First-principles data

Task: estimate the r²SCAN result for Ca3Sb (Cmcm, orthorhombic).
Answer: formation enthalpy -0.79 eV per atom

Task: estimate the r2SCAN+rVV10 result for MgS4Sb2 (Pnma, orthorhombic).
Answer: formation enthalpy -0.71 eV per atom

Q: What does r²SCAN give for Ca2CuIn (I4/mcm, tetragonal)?
A: The formation enthalpy is -0.31 eV per atom.

Task: estimate the r²SCAN result for GeP2Sr5 (P63/mmc, hexagonal).
Answer: formation enthalpy -0.82 eV per atom

Q: What does r²SCAN give for AlBGaN3 (Cc, monoclinic)?
A: The formation enthalpy is -1.04 eV per atom.

Q: What does r2SCAN+U give for SrFeSi2O6 (Pbcn)?
A: The formation enthalpy is -2.89 eV per atom.

Task: estimate the r²SCAN result for Ag2O5SiZn2 (P-1, triclinic).
Answer: formation enthalpy -1.60 eV per atom

Q: What does r²SCAN give for B3Ru (P-3, trigonal) (non-spin-polarized)?
A: The formation enthalpy is -0.12 eV per atom.

Q: What does r²SCAN give for Cl4F5Rb (I4/m, tetragonal)?
A: The formation enthalpy is -0.96 eV per atom.

Task: estimate the r²SCAN result for LiN2W (P63/mmc, hexagonal).
Answer: formation enthalpy -0.67 eV per atom

Q: What does r²SCAN give for MoN5Sc3 (R-3m, rhombohedral)?
A: The formation enthalpy is -1.41 eV per atom.

Task: estimate the r²SCAN result for Co4Ge2Lu (P42/mnm, tetragonal).
Answer: formation enthalpy -0.29 eV per atom